Simulation summary

Q: What does DFT-HSE06 give for a neutral lead-site vacancy (8-fold site) in orthorhombic lead hafnate in #55 (supercell size: 40 atoms) (remark: doubtful)?
A: The M_tot per cell is 0.499 μB and the max. atomic spin moment ms is 0.089 μB.

Q: What does DFT-PBEsol give for a (110) film of tungsten (about 13 Å thick, with ruthenium in place of the outermost tungsten)?
A: The average nearest-neighbor distance is 2.611 angstrom, the height difference Δz between the highest and lowest atoms is 10.74 angstrom and the distance from a substituted site to the nearest host atom in the film is 2.552 angstrom.

When the (110) surface of GaAs (F-43m) is measured, the surface energy is 0.76 J/m² (single crystal, (110) face, double cantilever beam).
Task: estimate the PBE+D3(BJ) result for a (110)-oriented surface of zincblende gallium arsenide (film thickness 6.1 Å) (remark: doubtful: it includes the strain energy of another functional's geometry).
Answer: surface energy 0.8 J/m²

Task: estimate the PET-OMat-S+D3(BJ) (machine-learned potential) result for a sheet of BiInSe3 in #12 (layer count 1).
Answer: formation energy from the elements -0.4 eV/atom

Task: estimate the PBE+D3(BJ) result for a sheet of tantalum disulfide in #166 (2-layer).
Answer: cleavage energy 0.5 J/m²

Task: estimate the MACE-MPA-0 (machine-learned potential) result for a neutral magnesium interstitial in SOD-magnesium oxide (supercell size: 24 atoms, chemical potential limit: Mg-rich).
Answer: E_f 2.0 eV

Task: estimate the r2SCAN+SOC result for In substituting for Cd (site 2 of 2) in MgCd2Zn3O6 in Cm (1 in 6) (remark: doubtful: it includes the strain energy of another functional's geometry).
Answer: ΔE_sub -0.7 eV

Q: What does DFT-PBEsol give for VIr3 in #139?
A: The calculated band gap is 0.0 eV.

Q: What does DFT-PBE give for ScFeO3 in #155 (remark: not the ground state)?
A: The conduction-band effective mass is 4.34 m0.

Task: estimate the rigid-ion Morse (force field) result for a (010)-oriented surface of Al2GeSiO7 in #8 (film thickness 7.8 Å).
Answer: surface energy 2.4 J/m²

Q: What does DFT-PBEsol give for a (001)-oriented surface of PtPb4 in #68 (film thickness 13.3 Å) (remark: doubtful)?
A: The density of states within about 0.2 eV of the Fermi energy is 0.515 states/eV per atom.

Task: estimate the DFT-PBE result for a neutral B-on-Zn antisite in Mg6Zn2BN in P4/mmm (40-atom cell).
Answer: average outward displacement of the defect's nearest neighbors -0.147 angstrom and max. displacement of host atoms 0.645 angstrom

Q: What does DFT (LDA) give for ordered ZnSe0.25S0.75 in #8?
A: The cell volume per atom is 19 Å^3/atom.

Q: What does mBJ give for Mg3ZnS3O in #38?
A: The conduction-band effective mass is 0.38 m0.

When Si0.5Ge0.5 (alloy, amorphous) is measured, the optical gap is 1.45 eV (film, hydrogenated a-Si,Ge:H, about 50 at.% Ge, glow discharge, Tauc plot).
Task: estimate the HSE06@PBE result for neutral silicon on the germanium site (site 3 of 5) in ordered Si0.5Ge0.5 in #8 (supercell size: 30 atoms).
Answer: calculated maximum gap around the Fermi energy 1.239 eV and calculated E_gap (HOMO-LUMO) 1.239 eV

Task: estimate the DFT (LDA) result for a neutral selenium-site vacancy (site 2 of 3) in HfSSe in #156 (supercell size: 36 atoms) (remark: doubtful).
Answer: M_tot per cell 0.404 μB and max. atomic spin moment ms 0.098 μB